Computed values

compound; space group; case; functional; result
Cu₂Li₂NCl; Immm; +1.5% biaxial strain in the (010) plane; DFT-PBEsol; "energy relative to the unstrained cell 1.330 meV/atom; mean in-plane stress, positive in tension 0.875 GPa"
Mg₂PBr; R3m; -1% biaxial strain in the (11-20) plane; GLLB-SC; electron effective mass 0.28 electron masses
CoNiSr₂O₆; P4/mmm; -; SevenNet-0 (machine-learned potential); "shear modulus (Hill average) 41.95 GPa; Young's modulus (Hill average) 112.1 GPa; elastic constant C11 179.2 GPa; elastic constant C12 84.96 GPa; elastic constant C13 89.60 GPa; elastic constant C33 142.4 GPa"
AlLa₂As₃; P-6m2; -; DFT-PBE; volume 26.7 Å³ per atom